Computed values

With r2SCAN+rVV10, we obtain for tricarbonyl(trimethylenemethane)ruthenium adsorbed on a full inhibitor layer of hexafluoroacetylacetone (enol) (bound by Hhfac → C5HO2F6* + ½ H2; 2.8 per nm²) on clean TiN(100) (in-plane cell area 1.78 nm²) (remark: its electronic state is in doubt) a shortest distance from the molecule's O to an inhibitor's H of 2.42 Å, a z(Ru, precursor) − z(top heavy atom, undisturbed layer) of 2.5 Å and a net Bader charge of the adsorbed molecule of 0.02 e. Calculations on Mo(CO)6 adsorbed on a full inhibitor layer of iodoethane (bound by EtI → C2H4* + I* + ½ H2; 2.7 per nm²) on W (110), bare (in-plane cell area 1.48 nm²) with r2SCAN+rVV10 yield a shortest distance from the molecule's O to an inhibitor's H of 2.49 Å, a z(Mo, precursor) − z(top heavy atom, undisturbed layer) of 3.9 Å and a net Bader charge of the adsorbed molecule of -0.04 e. Calculations on tris(acetylacetonato)ruthenium adsorbed on a full inhibitor layer of (dimethylamino)trimethylsilane (bound by SiMe3(NMe2) + H* → SiC3H9* + C2H7N; 2.8 per nm²) on amorphous SiO$_{2}$ film surface with an areal OH density of 4.1/nm² (in-plane cell area 1.45 nm²) with r2SCAN+rVV10 (remark: crowded by its periodic images; one patch of a glass that a learned potential made; the slab has a lower form) yield a shortest distance from the molecule's O to an inhibitor's H of 2.30 Å, a z(Ru, precursor) − z(top heavy atom, undisturbed layer) of 2.6 Å and a net Bader charge of the adsorbed molecule of 0.00 e.